When the mean line of the regular In atoms inside the InAs in a stack of HfO$_{2}$ on the In-terminated (001) face of InAs is calculated with PBEsol on HSE06 geometries (remark: one small model of the interface), the spread (standard deviation) of initial-state 3d core-level shifts among indium atoms is 0.08 eV. We ran binary-encounter-Bethe (BEB) theory on Hartree-Fock orbitals with an ωB97M-V threshold on gaseous AlMe(NH2)2 (name: diamido(methyl)aluminium) (remark: not checked against measurements) and found that its total ionization cross section at an incident electron energy of 70 eV is 11.1 Å², its total ionization cross section at an incident electron energy of 100 eV is 10.7 Å², its total ionization cross section at an incident electron energy of 200 eV is 8.43 Å², its total ionization cross section at an incident electron energy of 500 eV is 4.91 Å² and its total ionization cross section at an incident electron energy of 1000 eV is 2.96 Å². We ran optB88-vdW//rev-vdW-DF2 on *COH → *CO + *H on Al$_{3}$Ti(110) (Al-terminated) (remark: the same calculation in rev-vdW-DF2 missed its lab check) and found that its E$_{a}$ from the adsorbed reactant is 0.70 eV. We ran LAK on Ca$_{3}$Cu$_{2}$Al$_{7}$ (R-3m, rhombohedral) (r2SCAN lattice parameters and atomic positions) and found that its ballistic-limit conductance per cross-sectional area, current crossing the (0001) plane is 0.336 ×10¹⁵ S/m², its ballistic-limit conductance per cross-sectional area, current crossing the (10-10) plane is 0.506 ×10¹⁵ S/m², its ballistic-limit conductance per cross-sectional area, current crossing the (11-20) plane is 0.517 ×10¹⁵ S/m² and its ballistic-limit conductance per cross-sectional area, current crossing the (10-11) plane is 0.500 ×10¹⁵ S/m². We ran HSE06 (relaxed in HSE06) on hydrogen interstitial (H_i) in amorphous In-Zn oxide with In:Zn = 1:2 (remark: a learned potential made the glass; not checked against measurements; some of its traps are shallow in r2SCAN, and may ionise in a larger cell) and found that its standard deviation among sites of the energy of the hydroxyl form with two neighbouring trapped electrons minus that of the hydride form in the -1 charge state is 0.50 eV. When the reaction Ge2H6 → Ge2H5* + H* (with the H going to the surface's O, opening one of the surface's Si-O bonds) on dried amorphous SiO2, with strained, exposed Si and 1.4 free OH per nm² (1.45 nm² cell) is calculated with ωB97M-V//r2SCAN+rVV10 (remark: not checked against measurements; one patch of a glass that a learned potential made; the slab has a lower form), the reaction energy to the adsorbed products, relative to the separated reactants is -1.28 eV. When the gas-phase reaction SbH2Br → SbH + HBr is calculated with ωB97M-V//PBE0-D3(BJ) (remark: not checked against measurements; spin-contaminated; the products need a change of spin), the enthalpy of activation, ΔH‡, at T = 298 K for one step is 205.1 kJ mol⁻¹, the one-step activation free energy at 298 K and 1 bar is 202 kJ mol⁻¹, the one-step activation free energy at 500 K and 1 bar is 200 kJ mol⁻¹ and the one-step activation free energy at 700 K and 1 bar is 198 kJ mol⁻¹. We ran r2SCAN on r2SCAN+rVV10 geometries on a Si atom (bonded to 4 C) of intact adsorbed SiMe4 on (2×2)-O_fcc/Ir(111) at θ_O = 0.25 (at a coverage of 0.98/nm²) and found that its Bader effective charge of silicon in the ground state is 2.78 e, its Bader charge on core-ionised Si, counting the hole's positive charge is 1.80 e and its adsorbate Bader electron gain in the core-hole state (overstates charge transfer) is 0.30.